| formula | space group | system | theory | remark | ionization energy [eV] |
|---|---|---|---|---|---|
| In₂B₂PAs₃ | Cm | (010) slab, 5.6 Å thick film | GGA-PBEsol | - | 5.01 |
| Pb₃Ca₅ | P6₃/mcm | (101̄1) slab, 10.4 Å thick film | HSE12s | - | 2.93 |
| Al₃In₂P₅ | R3m | (112̄0) slab, 4.0 Å thick film | optB88-vdW | - | 6.02 |
| Ba₂NaO₆I | Fm3̄m | (110) slab, 8.8 Å thick film | r²SCAN | - | 5.88 |
| ScSCl | Pmmn | two-dimensional structure, 1-layer | TPSS | - | 6.77 |
| AuCuCs₂I₆ | I4/mmm | (100) slab, 16.1 Å thick film | GGA-PBEsol | - | 5.74 |
| Sn₂Ti₂ZrSe₁₀ | - | two-dimensional structure | r²SCAN | - | 5.91 |
| Al2BP3 | Imm2 | (100) surface, 3.6 Å film | r²SCAN+D3(BJ) | - | 6.04 |
| TiHfS₄ | P2₁ | (100) slab, 17.4 Å thick film | r²SCAN | - | 6.30 |
| LaSrAsS | R3m | (112̄0) slab, 6.5 Å thick film | GGA-PBEsol | - | 3.47 |
| Hg₃STe₂ | Imm2 | (100) slab, 8.9 Å thick film | r²SCAN | - | 5.34 |
| BaTeSe₂ | C2/c | (001) slab, 10.8 Å thick film | r²SCAN | - | 4.86 |
| Pt₂HfS₃Se₃ | - | two-dimensional structure | TM | doubtful | 5.65 |
| Zn₄HgS₂Te₃ | Cm | (010) slab, 6.2 Å thick film | r²SCAN | - | 5.61 |
| ULiN₂ | I4₁/amd | (001) slab, 5.5 Å thick film | HSE06 | - | 3.00 |
| Cd₂BeSeTe₂ | I4̄m2 | (100) slab, 8.5 Å thick film | rev-vdW-DF2 | - | 5.31 |